Computed values

rev-vdW-DF2 predicts that surface decomposition of SiF₃I* to SiF₃* + I* on the Si termination of Mo₃Si(110) has a length of the breaking Si-I bond in the transition state of 2.57 angstrom, an absolute value of the transition-state imaginary frequency, frozen slab of 80 cm^-1, a net QTAIM charge on the adsorbate in the transition state of -0.16 e and a ZPE(TS) − ZPE(reactant state) of -0.02 eV.
rev-vdW-DF2 predicts that the reaction SiI* → I* + Si* on Si-terminated TaSi₂(101̄2) (remark: the saddle is mainly another motion than the bond's breaking) has a length of the breaking Si-I bond in the transition state of 2.62 angstrom, an absolute value of the transition-state imaginary frequency, frozen slab of 29 cm^-1, a net QTAIM charge on the adsorbate in the transition state of -0.39 e and a ZPE(TS) − ZPE(reactant state) of -0.01 eV.